First-principles data

[LDA] trigonal ordered MoTaS₃.₅Se₀.₅ (P3m1), phosphorus at the sulfur position (PS) (site 7 of 7), 1 in 21: density of states within about 0.4 eV of the Fermi level = 0.356 states/eV per atom
[vdW-DF-C09] hexagonal ordered W₀.₅Mo₀.₅OS (P-6m2): density of states within about 0.4 eV of the Fermi level = 0.146 states/eV per atom
[PBEsol] siderite (FeCO3) (R-3c), B substituting for C, 12.5% B: density of states within about 0.4 eV of the Fermi level = 0.626 states/eV per atom, spin polarisation near the Fermi level = -99.90 %, net spin moment of the cell = 33 μB, largest spin moment on one atom = 3.673 μB
[r2SCAN] L10 NiFe (P4/mmm), aluminum at the iron position (AlFe), 1 in 16: density of states within about 0.4 eV of the Fermi level = 0.560 states/eV per atom, spin polarisation near the Fermi level = -50.41 %, net spin moment of the cell = 51.82 μB, largest spin moment on one atom = 2.906 μB
[PBE] HfZrNbN3 (C2), C substituting for N (site 1 of 3), 1 in 15: density of states within about 0.4 eV of the Fermi level = 0.359 states/eV per atom
[PBE] hexagonal tungsten mononitride (P6₃/mmc): density of states within about 0.4 eV of the Fermi level = 0.342 states/eV per atom
[LAK] WPt6Al6 (Cm), neutral Al vacancy (site 4 of 4), 26-atom cell: density of states within about 0.4 eV of the Fermi level = 0.364 states/eV per atom
[PBEsol] MoZn7 (Fm-3m): density of states within about 0.4 eV of the Fermi level = 0.277 states/eV per atom
[r2SCAN] cubic rhenium trioxide (remark: doubtful: the k-mesh, or the interpolation on it, may be too coarse): density of states within about 0.4 eV of the Fermi level = 0.245 states/eV per atom
[LDA] 1T-titanium diselenide, niobium at the titanium position (NbTi), under -3.6% of biaxial strain in the (0001) plane, 1 in 9: density of states within about 0.4 eV of the Fermi level = 0.395 states/eV per atom
[r2SCAN] monoclinic Fe₅Co₂Pt₂Ni intermetallic (P2/m): density of states within about 0.4 eV of the Fermi level = 0.578 states/eV per atom, spin polarisation near the Fermi level = -56.34 %, largest spin moment on one atom = 3.035 μB
[PBEsol] ordered Sn₀.₅Si₀.₅S₀.₅Te₀.₇₅Se₀.₇₅, free-standing 2D crystal: density of states within about 0.4 eV of the Fermi level = 0.226 states/eV per atom, energy of mixing from SnSiSSe3 and SnSiSTe3 as such sheets = 8.869 meV/atom